Relaxed structures from a DFT study of the reaction SiH3CH3* → CH3* + SiH3* on Si-terminated tetragonal WSi2(112) precovered with 16.9 F per nm²

They can include metastable forms and reference structures, such as a clean host or a free molecule. Learned potentials proposed many of the starting structures, and made any amorphous part.

A slab (F21Si60W24), relaxed in rev-vdW-DF2 with the first 48 atoms held:
105
Lattice="12.8777 0 0 -3.2607 9.6582 0 0 0 27.5" pbc="T T F"
Si 3.079 3.092 6
Si 9.518 3.092 6
Si -0.154 6.311 6
Si 6.285 6.311 6
Si 3.051 9.531 6
Si 9.49 9.531 6
Si 5.51 2.3 6.67
Si 11.949 2.3 6.67
Si 2.276 5.519 6.67
Si 8.715 5.519 6.67
Si -0.957 8.739 6.67
Si 5.482 8.739 6.67
W 1.479 1.485 7.322
W 7.918 1.485 7.322
W 4.685 4.705 7.322
W 11.124 4.705 7.322
W 1.451 7.924 7.322
W 7.89 7.924 7.322
Si 3.887 0.671 7.973
Si 10.326 0.671 7.973
Si 0.654 3.89 7.973
Si 7.093 3.89 7.973
Si 3.86 7.109 7.973
Si 10.299 7.109 7.973
Si 3.085 3.098 8.643
Si 9.524 3.098 8.643
Si -0.148 6.317 8.643
Si 6.29 6.317 8.643
Si 3.057 9.537 8.643
Si 9.496 9.537 8.643
W 5.493 2.283 9.294
W 11.932 2.283 9.294
W 2.26 5.503 9.294
W 8.699 5.503 9.294
W -0.973 8.722 9.294
W 5.465 8.722 9.294
Si 1.462 1.468 9.946
Si 7.901 1.468 9.946
Si 4.668 4.688 9.946
Si 11.107 4.688 9.946
Si 1.435 7.907 9.946
Si 7.874 7.907 9.946
Si 3.893 0.676 10.616
Si 10.332 0.676 10.616
Si 0.66 3.896 10.616
Si 7.099 3.896 10.616
Si 3.866 7.115 10.616
Si 10.304 7.115 10.616
W 3.085 3.079 11.219
W -0.171 6.294 11.219
W 6.274 6.308 11.217
W 9.487 9.507 11.236
W 9.482 3.076 11.257
W 3.059 9.537 11.261
Si 5.44 2.313 11.874
Si 2.222 5.487 11.939
Si 11.981 2.216 12.044
Si 8.637 5.519 12.038
Si -0.985 8.679 12.026
Si 5.428 8.678 12.221
Si 1.536 1.487 12.515
Si 4.718 4.774 12.498
Si 7.889 7.924 12.501
Si 1.476 7.952 12.482
Si 7.96 1.475 12.613
Si 11.149 4.705 12.592
W 3.913 0.747 13.148
W 0.725 3.889 13.175
W 7.053 3.898 13.246
W 3.755 7.031 13.152
W 10.35 7.129 13.236
W 10.413 0.714 13.359
Si 9.636 3.071 13.72
Si 5.758 2.051 14.246
Si 2.725 2.657 14.347
Si -0.465 5.866 14.34
Si 8.844 8.887 14.447
Si 2.305 5.365 14.539
F 0.649 7.063 14.806
F 3.709 4.021 14.896
F 4.998 6.514 14.888
F 3.042 8.265 14.948
F -0.056 2.833 15.003
Si -1.431 8.505 15.038
F 0.007 9.41 14.995
F 0.896 0.264 15.138
Si 8.629 4.646 15.072
Si 6.095 5.255 15.147
F 9.567 6.009 15.085
Si 6.637 0.164 15.446
Si 9.026 0.234 15.446
Si 11.447 1.967 15.438
F -0.866 5.405 15.829
F 7.208 6.279 15.774
F 2.389 2.238 15.871
F 8.659 8.355 15.951
F 2.238 5.568 16.132
F 10.764 3.176 16.24
F 5.963 8.539 16.296
F 5.535 4.587 16.48
F 9.028 1.361 16.621
F 8.507 4.242 16.599
F -1.376 8.064 16.557
F 11.971 1.131 16.688
F 5.935 0.176 16.877
